Calculated properties

According to DFT-PBEsol, BaPdNiSi (space group R3m) has a C13 of 41.77 GPa, a C33 of 111.6 GPa, a C44 of 13.34 GPa, a ħω_p (directional average) of 5.419 eV, an in-plane Drude plasma frequency of 6.452 eV and an ωp ∥ c of 2.200 eV. According to DFT-PBEsol, ordered La2TiMg0.5Zn0.5N (space group I4/mmm) has a C13 of 44.70 GPa, a C33 of 220.8 GPa, a C44 of 40.58 GPa, a largest local spin magnetic moment μ_spin of 0.475 μB, a polycrystalline Poisson's ratio ν (Hill average) of 0.262 and a speed of sound (longitudinal, polycrystalline) of 4.747 km s⁻¹. At the rVV10 level, HfSn2S4Se2 (space group P-3m1) shows a C13 of 14.02 GPa, a C33 of 35.75 GPa, a C44 of 8.86 GPa and a polycrystalline Poisson's ratio ν (Hill average) of 0.259. At the DFT-PBEsol level, Sc2MnCo2Sn (space group P-3m1) shows a C13 of 60.13 GPa, a C33 of 210.3 GPa, a C44 of 53.69 GPa, a largest local spin magnetic moment μ_spin of 2.946 μB, a polycrystalline Poisson's ratio ν (Hill average) of 0.279 and a speed of sound (longitudinal, polycrystalline) of 5.100 km s⁻¹.